Computed values

monoclinic Zr$_2$SnPtS$_8$ (space group C2/c, no. 15) by PBEsol (remark: doubtful: it includes the strain energy of another functional's geometry) => energy per atom referenced to the C2/m-ordered phase with 67% unlike pairs -7.121 meV/atom
rhombohedral gallium(III) phosphide (space group R$\bar{3}$m, no. 166) by PBEsol (remark: doubtful) => mean high-frequency relative permittivity 12.64, mean long-wavelength refractive index 3.556 [measured: GaP (F-43m): electronic permittivity = 9.04 (300 K), refractive index = 3.3 (at 650 nm)]
trigonal CSi$_5$ (space group P3m1, no. 156) by GFN1-xTB (tight binding) => G$_{VRH}$ 44.05 GPa, Young's modulus (Voigt–Reuss–Hill average) 113.9 GPa, single-crystal elastic constant C11 136.8 GPa, single-crystal elastic constant C12 69.93 GPa, single-crystal elastic constant C13 51.47 GPa, single-crystal elastic constant C33 215.4 GPa
tetragonal Co$_2$NiSi$_6$ (space group I4/mmm, no. 139), (001)-plane biaxial strain: -1% by PET-OMat-S (machine-learned potential) => cell volume per atom 12.8 Å³ per atom
Mo$_2$S$_3$Se, 2D sheet by PBEsol (remark: doubtful) => E$_{vac}$ − E$_{CBM}$ 3.84 eV
monoclinic Ga$_3$AlN$_4$ (space group Pm, no. 6), (001)-plane biaxial strain: -0.75% by GFN1-xTB (tight binding) => cell volume per atom 12.7 Å³ per atom
monoclinic Ge$_3$SiO$_8$ (space group C2, no. 5), (010)-plane biaxial strain: -0.8% by r²SCAN => direction-averaged hole mass m$_h$ (harmonic mean) 2.890 m0
trigonal CdHgSSe (space group P3m1, no. 156), uniaxial strain ε = +1.6% along [0001] by LDA (remark: without LO-TO splitting) => top zone-centre optical mode 264 1/cm